First-principles data

compound & symmetry & case & theory & remark & result \\
\hline
polar orthorhombic zirconium(IV) oxide & - & point defect Y_Zr, growth conditions chosen to minimise the dopant's formation energy, chemical potentials of -8.41 eV (Y) and -8.99 eV (Zr) referenced to the elements & r2SCAN with HSE06 band edges & not checked against measurements & charge-state +1 formation energy (EF at the VB maximum) 1.33 eV; charge-state -1 formation energy (EF at the VB maximum) 2.73 eV; formation energy with the Fermi level at midgap -0.02 eV \\
ordered Ge0.25Si0.75 & P-4m2 & point defect Co_Si, at the 1c lattice site of an ordered alloy, with 4 silicon neighbours averaging 2.36 Å from the site, grown to favour this defect most, with cobalt at a chemical potential of -1.23 eV and silicon at 0 eV, taking the pure elements as zero & r2SCAN with HSE06 band edges & an unsure finite-size correction; not checked against measurements & charge-state -3 formation energy (EF at the VB maximum) 6.47 eV \\
rock-salt magnesium monoxide & - & point defect Re_Mg, each chemical potential set to the energy per atom of the pure element & hybrid DFT (HSE06) & a hybrid suits this metal reservoir poorly; not checked against measurements & charge-state 0 formation energy (EF at the VB maximum) 7.26 eV; charge-state -1 formation energy (EF at the VB maximum) 12.78 eV \\
rhombohedral dibismuth tritelluride & R-3m & point defect C_Bi, growth conditions chosen to minimise the dopant's formation energy, chemical potentials of 0 eV (C) and -0.67 eV (Bi) referenced to the elements & r2SCAN+rVV10 with HSE06 band edges & the defect may not keep this charge in a larger cell; not checked against measurements & charge-state +2 formation energy (EF at the VB maximum) 4.46 eV \\
β-trisilicon tetranitride & - & point defect Pt_Si, each chemical potential set to the energy per atom of the pure element & hybrid DFT (HSE06) & a hybrid suits this metal reservoir poorly; not checked against measurements & charge-state -3 formation energy (EF at the VB maximum) 17.82 eV; charge-state -4 formation energy (EF at the VB maximum) 22.17 eV \\
ordered InAs0.25P0.75 & P-43m & point defect B_i, chemically ordered alloy, growth conditions giving the lowest formation energy, Δμ(B) = -0.28 eV with respect to elemental B & r2SCAN+rVV10 with HSE06 band edges & a lower state may be missing; not checked against measurements & charge-state +3 formation energy (EF at the VB maximum) 2.50 eV; charge-state +2 formation energy (EF at the VB maximum) 2.79 eV; charge-state +1 formation energy (EF at the VB maximum) 2.88 eV; charge-state 0 formation energy (EF at the VB maximum) 3.97 eV; charge-state -1 formation energy (EF at the VB maximum) 5.26 eV; formation energy with the Fermi level at midgap 3.46 eV \\
α-tin(II) oxide & - & Er dopant on a Sn site, in the growth that favours it most, with chemical potentials relative to the elements of -5.68 eV for Er and 0 eV for Sn & r2SCAN+rVV10 with HSE06 band edges + a hydrogenic model with r2SCAN's band mass & an unsure finite-size correction; the guest's 4f shell is frozen; not checked against measurements & charge-state 0 formation energy (EF at the VB maximum) 2.04 eV \\
rhombohedral barium metatitanate & - & point defect As_Ti, growth conditions chosen to minimise the dopant's formation energy, chemical potentials of 0 eV (As) and -5.34 eV (Ti) referenced to the elements & r2SCAN with HSE06 band edges & not checked against measurements & charge-state +1 formation energy (EF at the VB maximum) -0.92 eV; charge-state 0 formation energy (EF at the VB maximum) 2.17 eV; charge-state -1 formation energy (EF at the VB maximum) 4.43 eV; formation energy with the Fermi level at midgap 1.06 eV \\
anatase titanium(IV) oxide & I41/amd & point defect Ag_Ti, growth conditions chosen to minimise the dopant's formation energy, chemical potentials of 0 eV (Ag) and -7.8 eV (Ti) referenced to the elements & r2SCAN with HSE06 band edges & not checked against measurements & charge-state +3 formation energy (EF at the VB maximum) 2.01 eV; charge-state +2 formation energy (EF at the VB maximum) 2.75 eV; charge-state +1 formation energy (EF at the VB maximum) 3.13 eV; charge-state 0 formation energy (EF at the VB maximum) 4.37 eV; charge-state -1 formation energy (EF at the VB maximum) 5.87 eV; charge-state -2 formation energy (EF at the VB maximum) 7.86 eV \\
4H-carborundum & - & point defect W_i, at the chemical-potential limit giving the lowest formation energy, Δμ(W) = -0.15 eV (elemental reference) & r2SCAN with HSE06 band edges & a lower state may be missing; an unsure finite-size correction; not checked against measurements & charge-state +4 formation energy (EF at the VB maximum) 6.03 eV; charge-state +3 formation energy (EF at the VB maximum) 6.26 eV \\
wurtzite indium mononitride & P63mc & vanadium-for-indium substitution, growth conditions Δμ_V = -2.51 eV and Δμ_In = 0 eV, measured from the elemental solids or gases & r2SCAN with HSE06 band edges & an unsure finite-size correction; not checked against measurements & charge-state +2 formation energy (EF at the VB maximum) -2.08 eV; formation energy with the Fermi level at midgap -1.40 eV \\
monoclinic hafnium(IV) oxide & - & point defect Re_Hf, each chemical potential set to the energy per atom of the pure element & hybrid DFT (HSE06) & a hybrid suits this metal reservoir poorly; not checked against measurements & charge-state -1 formation energy (EF at the VB maximum) 12.40 eV; charge-state -3 formation energy (EF at the VB maximum) 22.57 eV \\
tungstenite (tungsten(IV) sulfide) & P63/mmc & point defect Se_S, growth conditions chosen to minimise the dopant's formation energy, chemical potentials of -0.92 eV (Se) and -1.37 eV (S) referenced to the elements & r2SCAN+rVV10 with HSE06 band edges & not checked against measurements & charge-state 0 formation energy (EF at the VB maximum) 0.02 eV; formation energy with the Fermi level at midgap 0.02 eV \\
cubic boron nitride & - & point defect C_N, growth conditions chosen to minimise the dopant's formation energy, chemical potentials of 0 eV (C) and -2.47 eV (N) referenced to the elements & r2SCAN with HSE06 band edges & not checked against measurements & charge-state -1 formation energy (EF at the VB maximum) 3.64 eV; formation energy with the Fermi level at midgap 0.74 eV \\
diarsenic triselenide & C2/m & point defect F_Se, Wyckoff 4i, first shell of 3 As, mean neighbour distance 2.64 Å, at the chemical-potential limit most favourable to the defect (F: -3.07 eV, Se: -0.2 eV, zero = pure element) & r2SCAN+rVV10 with HSE06 band edges & not checked against measurements & charge-state +1 formation energy (EF at the VB maximum) 0.19 eV; charge-state 0 formation energy (EF at the VB maximum) 1.13 eV; charge-state -1 formation energy (EF at the VB maximum) 1.39 eV; formation energy with the Fermi level at midgap 0.72 eV \\
ordered Hf0.5Zr0.5O2 & P21 & point defect S_O, ordered alloy, 2a site coordinated by 2 Zr, 1 Hf and 1 O at an average distance of 2.21 Å, under the growth conditions most favorable for this defect, Δμ_S = -0.11 eV and Δμ_O = -2.95 eV relative to the elemental phases & r2SCAN with HSE06 band edges & an unsure finite-size correction; not checked against measurements & charge-state +4 formation energy (EF at the VB maximum) -4.05 eV \\